MACE-MPA-0 (machine-learned potential) predicts that TaRhAl2 (P4/mmm) has a compression modulus of 184 GPa.